Simulation summary

CaAs2O6 in P-31m by DFT-r2SCAN => shear modulus μ 73 GPa, elastic modulus 184 GPa
Hf<sub>3</sub>TaN in Pm-3m, #221 by DFT-r2SCAN => shear modulus μ 102 GPa, elastic modulus 257 GPa
ZrNiAs in Pnma, #62 by DFT-r2SCAN => shear modulus μ 77 GPa, elastic modulus 201 GPa
Hg-1223 (Ba<sub>2</sub>Ca<sub>2</sub>Cu<sub>3</sub>HgO<sub>8</sub>) by DFT-r2SCAN => shear modulus μ 39 GPa, elastic modulus 103 GPa
ScZrN<sub>2</sub> in P4/mmm, #123 by DFT-r2SCAN => shear modulus μ 179 GPa, elastic modulus 431 GPa
Mg3Pt2In in Fd-3m by DFT-r2SCAN => shear modulus μ 33 GPa, elastic modulus 89 GPa
Ta<sub>13</sub>Cr<sub>3</sub> in Amm2, #38 by DFT-r2SCAN => shear modulus μ 72 GPa, elastic modulus 189 GPa
Mo<sub>4</sub>N<sub>3</sub> in P6<sub>3</sub>/mmc, #194 by DFT-r2SCAN => shear modulus μ 161 GPa, elastic modulus 420 GPa
YFeGa in Imma, #74 by DFT-r2SCAN => shear modulus μ 52 GPa, elastic modulus 128 GPa
Cu8Hg4AuSi3Te8Se8 in C2 by r2SCAN+rVV10 => shear modulus μ 18 GPa, elastic modulus 49 GPa
InIr<sub>2</sub>O<sub>6</sub> in P2<sub>1</sub>/m, #11 by DFT-r2SCAN => shear modulus μ 83 GPa, elastic modulus 219 GPa
TiPd5Si in P4/mmm by DFT-r2SCAN => shear modulus μ 77 GPa, elastic modulus 203 GPa
Cs2Sb3Te6 in C2/m by r2SCAN+rVV10 => shear modulus μ 11 GPa, elastic modulus 29 GPa
Co<sub>13</sub>Cu<sub>2</sub> in P-1, #2 by DFT-r2SCAN => shear modulus μ 80 GPa, elastic modulus 212 GPa
Sr6Ca7 in R-3m by DFT-r2SCAN => shear modulus μ 5 GPa, elastic modulus 14 GPa
CaLaMgTaO<sub>6</sub> in Pc, #7 by DFT-r2SCAN => shear modulus μ 84 GPa, elastic modulus 213 GPa
MgIn<sub>2</sub>GeN<sub>4</sub> in Pmn2<sub>1</sub>, #31 by DFT-r2SCAN => shear modulus μ 71 GPa, elastic modulus 184 GPa
CoMn2O4 in I41/amd by DFT-r2SCAN => shear modulus μ 63 GPa, elastic modulus 166 GPa
β-MgPd<sub>3</sub> by DFT-r2SCAN => shear modulus μ 41 GPa, elastic modulus 113 GPa
CsC4O3N2H4Br in P21/c by DFT-r2SCAN => shear modulus μ 7 GPa, elastic modulus 17 GPa
Ba5Sb2O2 in C2/m by DFT-r2SCAN => shear modulus μ 16 GPa, elastic modulus 40 GPa
Co<sub>4</sub>Al<sub>3</sub>Ge in Im-3m, #229 by DFT-r2SCAN => shear modulus μ 117 GPa, elastic modulus 291 GPa
A-site-ordered perovskite YCu<sub>3</sub>Cr<sub>4</sub>O<sub>12</sub> by r2SCAN+U => shear modulus μ 124 GPa, elastic modulus 316 GPa
MgNi<sub>3</sub>C in Pm-3m, #221 by DFT-PBEsol => shear modulus μ 61 GPa, elastic modulus 166 GPa
InAsSe in C2/m, #12 by r2SCAN+rVV10 => shear modulus μ 16 GPa, elastic modulus 42 GPa
Cu5Al in P-62m by DFT-r2SCAN => shear modulus μ 56 GPa, elastic modulus 151 GPa
Ca7GeRu16O48 in Cm by DFT-PBEsol => shear modulus μ 42 GPa, elastic modulus 109 GPa
Sr<sub>15</sub>Ni<sub>16</sub>ZrO<sub>48</sub> in P1, #1 by r2SCAN+U => shear modulus μ 38 GPa, elastic modulus 100 GPa
MnSn(BO<sub>3</sub>)<sub>2</sub> in R-3, #148 by r2SCAN+U => shear modulus μ 73 GPa, elastic modulus 189 GPa
Mg<sub>2</sub>Pt<sub>3</sub>In in Cmmm, #65 by DFT-r2SCAN => shear modulus μ 70 GPa, elastic modulus 183 GPa
CaMgSi in Pnma by DFT-r2SCAN => shear modulus μ 44 GPa, elastic modulus 104 GPa
Hf<sub>15</sub>RhC<sub>8</sub>N<sub>8</sub> in P1, #1 by DFT-r2SCAN => shear modulus μ 170 GPa, elastic modulus 412 GPa